the gas-phase dissociation Rh(NH2)3 → Rh(NH2)2 + NH2 by r²SCAN-D4//ωB97X-D3(BJ) (remark: not checked against measurements) → bond dissociation energy D_0 3.05 eV
CCCCC* → CCC* + C2* on Si-terminated CoSi2(111) by RPBE//rev-vdW-DF2 (remark: not checked against measurements; the surface itself rearranges) → ΔE_rxn (species adsorbed separately) 0.85 eV
ZnS (F-43m), Lomer edge dislocation, Burgers vector 1/2⟨110⟩, line along ⟨110⟩, glide plane (001), lowest core structure found, dipole array with cores 19 Å apart by r2SCAN (remark: not checked against measurements; the crystal between the cell's cores is strongly sheared) → length of the most compressed Zn-S bond, S core 2.20 Å, length of the most extended zinc–sulfur bond at the sulfur core 2.52 Å, d_S-S (S core) 2.14 Å
(2×2)-O_fcc/Ir(111) at θ_O = 0.25, surface Ir atom (bonded to 9 Ir, and to C and Al of the adsorbate; 1.0 Å below the adsorbate-free surface's top heavy atom) beside reacted AlEt3 (split into C4H10Al (on Ir and O) and C2H5 (on O)), surface coverage 0.98 nm⁻² by RPBE ΔSCF on r²SCAN+rVV10 geometries (remark: its lab check passed, but had no case like this; other products may be lower) → Fermi-referenced Ir 4f7/2 XPS binding energy calibrated to a single measured peak 60.41 eV, Ir 4f7/2 binding energy shift relative to the substrate peak -0.40 eV
reduced-density amorphous InGaZnO4 (ρ = 5.53 g cm⁻³), Zn atom (neighbours O at 1.94, 1.97, 2.04, 2.18 and 2.26 Å; nearest metal Zn at 2.81 Å; 4.53 Å from the defect) at an O vacancy (charge +1; the missing O was bonded to 1 In, 1 Ga and 1 Zn; nearest metals Ga at 1.9 Å, In at 2.1 Å, Zn at 2.7 Å, Zn at 2.8 Å and Zn at 3.4 Å) by LAK on r²SCAN geometries (remark: a learned potential made the glass; it may ionize in a larger cell; this form is never the stable one in HSE06) → s-like net spin within the atom's PAW radius 0.006 electrons, p spin population ρ_p inside the atom's PAW sphere 0.004 electrons, local d spin magnetization in the PAW sphere 0.002 electrons
nitrogen vacancy near the Si2N2O/Si(001) interface, 1.7 Å from interface 2 in a-Si2N2O, coordinated by 3 Si by r2SCAN (remark: one site in one model; a nearby site is lower; a lower state of another sort isn't counted; the same calculation in HSE06 missed its lab check) → ε(+1/0) − E_VBM, Si 0.28 eV
amorphous SiO2 with 4.1 OH/nm², reaction [C4H9O3P]H* + Ru(EtCp)(dmpd) → [C4H9O3P]Ru(EtCp)* + Hdmpd (Ru(EtCp)(dmpd) = (2,4-dimethylpentadienyl)(ethylcyclopentadienyl)ruthenium) at a full inhibitor layer of butylphosphonic acid (bound by BuPO3H2 + OH* → PC4H10O3* + H2O; 3.4 per nm²), 1.45 nm² slab cell, gas phase at 10 Pa by transition-state theory on HSE06-D3(BJ)//r²SCAN+rVV10 (remark: not checked against measurements; a higher saddle may lie on the way; an unconfirmed saddle; one patch of a glass that a learned potential made; the slab has a lower form; with estimated vibrations) → Arrhenius activation energy for reaction from the adsorbed state (250 °C) 1.64 eV, log10 of the rate constant from the adsorbed state in s⁻¹ at 250 °C -1.6, log10 k_r (reverse reaction, k_r in s⁻¹) at 250 °C 1.7, log₁₀ of the forward reaction rate per surface site (s⁻¹) at 250 °C, back reaction ignored -10.2
gallium nitride, Co_i, overall spin moment 3 μB when the defect charge is +2, 2 μB when it is +1 by r²SCAN + one-dimensional multiphonon theory with HSE06 coupling (remark: other routes probably dominate; depends on where the coupling is taken; such values missed their lab check badly, and real capture can be far faster) → direct non-radiative multiphonon capture cross-section for holes at 300 K, defect initially in charge state +1 7.2e-21 cm²
wurtzite AlN alloyed with In at 4.17% of the cation sites, cell and ions relaxed to zero stress, single Al46In2N48 SQS cell by LDA → longitudinal acoustic velocity along c (open circuit) 10.54 km/s
an adlayer of Cp on Al/Co-terminated CoAl(110), 0.91 nm² cell by rev-vdW-DF2 → Φ(θ = 1.1 nm⁻²) 4.26 eV, mean Bader charge per adsorbate at 1.1 per nm² -1.02 e, Φ(θ = 2.2 nm⁻²) 3.93 eV, mean Bader charge per adsorbate at 2.2 per nm² -1.11 e, Φ(θ = 3.3 nm⁻²) 3.82 eV, mean Bader charge per adsorbate at 3.3 per nm² -0.86 e
Si(100)(2×1)-H, one H atop each dimer atom, etch step (*Ge)2(*GeH)SiH + H2O2(g) → (*Ge)(*GeH)SiH(OH) + *Ge(OH) (H2O2 breaking the Si-Ge back bond; Ge in place of three of the site's Si neighbours), in-plane supercell area: 1.18 nm2 by r²SCAN+rVV10 (remark: not checked against measurements) → adsorption energy E_ads prior to reaction, with negative values for exothermic adsorption -0.30 eV, ΔE_rxn (separated reactants → product) -3.74 eV
shorted SrIrO3(001)/PbZr0.5Ti0.5O3(001)/SrIrO3(001) MFM stack (tetragonal P4mm ferroelectric, IrO2 electrode termination), 17 cation planes thick, ending in PbO, ordered alloy, cubic perovskite SrIrO3 strained to fit the film, abrupt single-domain model by PBEsol on r²SCAN+rVV10 geometries (remark: not checked against measurements; sensitive to spin) → internal electric field along the film normal (positive along the polarization) -3.3 MV/cm
a-Si3N4 surface bearing 4.3 NH2 groups and 4.3 NH groups per nm², reaction pyrrole → NC4H4* + H* (by N-H scission, opening one of the surface's Si-N bonds), 1.16 nm² periodic slab model by optB88-vdW//r²SCAN+rVV10 (remark: r2SCAN+rVV10 missed its lab check on barriers; a lower path may exist; its edge-sharing tetrahedra may be unusually reactive; one patch of a glass that a learned potential made; the slab has a lower form) → activation barrier from the adsorbed state 1.48 eV, transition-state energy relative to the separated reactants 0.67 eV
bare C54-TiSi2(001), reaction [C4H7O]* + Hf(NMe2)4 → NMe2* + [C4H7O]Hf(NMe2)3* (Hf(NMe2)4 = tetrakis(dimethylamido)hafnium) at a full inhibitor layer of butanal (bound by butanal → C4H7O* + H*; 3.8 per nm²), 1.57 nm² cell by rev-vdW-DF2//r²SCAN+rVV10 (remark: not checked against measurements; other bonds change too; the slab has a lower form) → E(adsorbed products) − E(separated reactants) 0.28 eV
polar Pca2_1 Hf0.5Zr0.5O2(001) slab between two RuAl(110) electrodes held at the same potential, 8 cation planes thick, ordered alloy, CsCl-type RuAl strained to fit the film, abrupt single-domain model, polarization counted from cubic fluorite, at the interface that the polarization points away from by r²SCAN+rVV10 (remark: not checked against measurements) → areal number density of film O to electrode Al contacts 7.6 per nm², shortest contact distance between film O and electrode Al atoms 1.83 Å, average length of interfacial contacts between O atoms of the film and Al atoms of the electrode 1.86 Å, areal number density of film O to electrode Ru contacts 11.4 per nm², shortest contact distance between film O and electrode Ru atoms 2.14 Å, average length of interfacial contacts between O atoms of the film and Ru atoms of the electrode 2.22 Å
HCl adsorbed on bare Ru(10-10), coverage 1.09 per nm², reacted: split into Cl (on Ru) and H (on Ru), 1 Cl-H bond opened by rev-vdW-DF2 → length of the shortest adsorbate-to-surface Cl-Ru bond 2.40 Å
an adlayer of NH on N-terminated ε-TaN(10-11), 1.12 nm² cell by optB88-vdW//rev-vdW-DF2 (remark: not checked against measurements; the surface itself rearranges; a forced packing, past saturation) → mean formation energy per adsorbate at 16.1 per nm², against NH3(g) and H2(g) 0.46 eV, mean formation energy per adsorbate at 17.0 per nm², against NH3(g) and H2(g) 0.57 eV
bare TiN(100), tetrakis(dimethylamido)hafnium adsorbed on a full inhibitor layer of butylphosphonic acid (bound by BuPO3H2 → PC4H10O3* + ½ H2; 5.6 per nm²), less one molecule per cell,, 1.78 nm² cell, gas at 10 Pa by transition-state theory on optB88-vdW//r²SCAN+rVV10 (remark: not checked against measurements; with estimated vibrations) → base-10 logarithm of the equilibrium fractional coverage of the intact adsorbate at 250 °C, without reactions -8.3
gaseous BiF⁺, doublet, cation of: bismuth monofluoride by ωB97X-D3(BJ) → stockholder (Hirshfeld) charge on Bi 1.18 e, stockholder (Hirshfeld) charge on F -0.18 e, integrated spin density on the Bi atom (Hirshfeld partitioning) 0.94, integrated spin density on the F atom (Hirshfeld partitioning) 0.06
amorphous In2O3, O atom (bonded to 4 In; 2.63 Å from the defect) at an O vacancy holding two H (charge +2; as one H on metal and a hydroxyl; the missing O was bonded to 4 In; nearest metals In at 2.0 Å, In at 2.3 Å, In at 2.4 Å, In at 3.0 Å and In at 3.7 Å) by r2SCAN (remark: such values missed their lab check; a learned potential made the glass) → oxygen-17 quadrupolar coupling C_Q 2.76 MHz, quadrupolar asymmetry 0.60
reaction Mo((CH3)3CN)2(N(CH3)2)2* → Mo((CH3)3CN)2(N(CH3)2)* + N(CH3)2* on Mo(110) precovered with 9.1 O per nm², periodic surface cell of 1.75 square nanometres by r²SCAN+rVV10//rev-vdW-DF2 (remark: the same calculation in rev-vdW-DF2 missed its lab check on clean surfaces' barriers; the layer rearranges into a higher form than its reference, and a lower one may exist; the saddle has no imaginary mode on a rigid slab) → activation energy from the adsorbed reactant 0.33 eV
gaseous InF3(CO), name: carbonyltrifluoroindium by r²SCAN-D4//ωB97X-D3(BJ) (remark: not checked against measurements; the ion is at best metastable) → electron affinity E(optimized neutral) − E(optimized anion) 2.24 eV, vertical photodetachment energy of the anion 3.26 eV
oxygen vacancy in a metal-insulator-metal structure with amorphous SiO2 and Pt(111) electrodes, in a-SiO2, 10.5 Å from the outermost atomic plane of the electrode at interface 2, coordinated by 2 Si, 9.9×10¹³ cm⁻² by HSE06 (remark: one site in one model; run without spin) → defect charge q for the Fermi level at that of the electrode 0.00 e, change in the electrode's Bader electron count caused by the defect -0.01, minimum Si–Si separation across the vacancy 2.43 Å
the gas-phase dissociative ionization e⁻ + Nb(NtBu)H2 → Nb(NtBu)H⁺ + H + 2 e⁻ by PBE0-D3(BJ)//ωB97X-D3(BJ) (remark: not checked against measurements) → 0 K thermochemical limit for the reaction 9.41 eV
cobalt monosilicide (P213), Cu_Co by r²SCAN + defect scattering theory (remark: not checked against measurements; only the initial slope, as a whole at.% may add far less; may not be converged with the cell's size) → dρ_0/dc (c → 0) 276 μΩ cm per at.%
Co2ZrSi2 (I4/mmm), after r2SCAN structural relaxation by r2SCAN → ballistic conductance per unit area across the (001) plane 0.734 ×10¹⁵ S/m², ballistic conductance per unit area across the (100) plane 0.497 ×10¹⁵ S/m², ballistic conductance per unit area across the (110) plane 0.480 ×10¹⁵ S/m², ballistic conductance per unit area across the (101) plane 0.535 ×10¹⁵ S/m², ballistic conductance per unit area across the (111) plane 0.509 ×10¹⁵ S/m²
reactant complex of the gas-phase insertion Pt(CH3)2(cod) + SiCl2 → Pt(SiCl2CH3)(CH3)(cod), singlet; cod: 1,5-cyclooctadiene by ωB97M-V//ωB97X-D3(BJ) (remark: not checked against measurements) → ΔH(298 K) relative to separated reactants -55.1 kJ/mol
aqueous conversion of [Ta(C2O4)(OH)4]⁻ (distorted octahedral, singlet, ligand bound by 2 carboxyl O) to [Ta(C2O4)(OH)4(H2O)]⁻ (pentagonal bipyramidal, singlet, ligand bound by 2 carboxyl O), balanced by liquid water; ligand, in any protonation state: oxalate by r²SCAN-D4/SMD//B3LYP-D4 with no outer waters (remark: not checked against measurements) → standard Gibbs energy change at 25 °C 26.1 kJ/mol
amorphous SiBCN containing 8 atomic percent hydrogen (modeled as Si28B24N54C8H10), one N2 molecule, at the bottleneck of a single glass model, ring made of 8 Si, 3 B and 11 N, centered 1.91 Å from the nearest atom of the undeformed glass, closest gas–glass pair N–H at 2.21 Å by r²SCAN on r²SCAN+rVV10 geometries (remark: not checked against measurements; the glass is a bond-switching model; for the intact gas, which may also react with the glass) → activation energy for permeation, from the gas phase to the top of the easiest path through the glass 1.47 eV
bulk ZnO (P63mc) in which bromine occupies 6.25% of the oxygen positions (impurity density 2.6×10²¹ cm⁻³), without spin-orbit coupling, periodic arrangement of neutral dopant atoms, undoped bulk r2SCAN cell dimensions by HSE06 on r²SCAN geometries (remark: this method missed its lab check) → Burstein–Moss shift of the undoped host at the same electron concentration in the rigid-band approximation 1.999 eV, m*_opt (undoped host, rigid bands, same electron concentration) 0.550 mₑ, unscreened plasma energy E_p for an equal density of conduction electrons in the frozen band structure of the undoped crystal 2.57 eV
aqueous [CrCl4(OH)(H2O)]²⁻, octahedral, quartet by ωB97M-V/SMD//B3LYP-D4 with no outer waters → HOMO level -9.098 eV, orbital energy of the possibly diffuse LUMO 0.311 eV, ΔG_solv (implicit solvent) -758.5 kJ/mol, dipole moment in the center-of-mass frame 6.64 D
gas-phase insertion reaction of SiCl2 with AlF3 giving Al(SiCl2F)F2 by ωB97X-D3(BJ) → ΔS_rxn at 298 K and 1 bar -142.4 J/(mol K), ΔZPE of reaction 6.1 kJ/mol